Calculated properties

At the anisotropic Eliashberg theory in PBEsol level, MoTaHf (I4mm) shows a critical temperature within the anisotropic Migdal–Eliashberg formalism of 7.3 K.

At the DFT-r2SCAN level, Y$_8$Ge$_5$C$_2$ (I$\bar{4}$) shows a root-mean-square band velocity at E$_F$ of 2.23 10⁵ m/s.

At the r2SCAN+rVV10 level, Au$_2$Rb (Pmma) shows a total magnetic moment per atom of 0.0 μ_B/atom.

According to r2SCAN+rVV10, Al$_4$Ag (P6$_3$/mmc) has a spin polarization of the current (negative for minority spin) of 0.0 %, a root-mean-square band velocity at E$_F$ of 11.26 10⁵ m/s, an ω$_p$,min over all directions of 7.55 eV, a ρ$_{0λ}$ of 9.4 10⁻¹⁶ Ω m², a ρλ along the best axis of 8.3 10⁻¹⁶ Ω m² and a product of bulk resistivity and mean free path along the least favourable axis of 10.1 10⁻¹⁶ Ω m².